Calculated properties

[PBEsol] WPtNi2Ge2 (P4mm, no. 99): density of states within about 0.2 eV of the Fermi level = 0.700 states/eV per atom
[HSE06] Sr2PtCu (P6_3/mmc, no. 194), (0001) biaxial strain, ε = -3%: density of states within about 0.2 eV of the Fermi level = 0.661 states/eV per atom, energy relative to the unstrained cell = 14.97 meV/atom, mean in-plane stress, positive in tension = -2.787 GPa
[r²SCAN] OsFeP2 (P21/m) (remark: doubtful: the average over energy may be far from the value at the Fermi level itself, and can even change the other way): density of states within about 0.2 eV of the Fermi level = 0.340 states/eV per atom
[LDA+U] Mn2NiMoO6 (R3, no. 146): density of states within about 0.2 eV of the Fermi level = 0.776 states/eV per atom, spin polarisation near the Fermi level = -21.20 %, largest spin moment on one atom = 4.104 μB
[PBEsol] Sr6ZnAl (Cmmm, no. 65): density of states within about 0.2 eV of the Fermi level = 0.833 states/eV per atom
[PBEsol] Co2CuAl4 (C2/m, no. 12): density of states within about 0.2 eV of the Fermi level = 0.713 states/eV per atom, spin polarisation near the Fermi level = -22.15 %, largest spin moment on one atom = 0.343 μB
[AM05+U] MgYIr4 (F-43m, no. 216): density of states within about 0.2 eV of the Fermi level = 0.919 states/eV per atom
[LDA] Fe3Ni2 (P4/mmm, no. 123): density of states within about 0.2 eV of the Fermi level = 0.765 states/eV per atom, spin polarisation near the Fermi level = -4.94 %, largest spin moment on one atom = 2.459 μB; vs experiment: Fe0.6Ni0.4 (alloy, Fm-3m): ordered moment 2.44 μB (polycrystal, for Fe, 298 K, disordered, neutron scattering)